h-boron nitride [P63/mmc], B_N-N_B, at the measured lattice, charge -1, spin 1/2, about C1 symmetry, nucleus: B with 3 N at 1.38 to 1.45 Å, 2.49 Å from the atom with the most spin by DD-PBE0 on HSE06 geometries (remark: this charge is never the stable one) -> isotropic ¹¹B hyperfine coupling a 2.32 MHz, axial ¹¹B hyperfine coupling b (A∥ = a + 2b) 2.40 MHz, quadrupole coupling eQVzz/h of ¹¹B 3.63 MHz, net spin on the atom (in its Voronoi cell) 0.035 electrons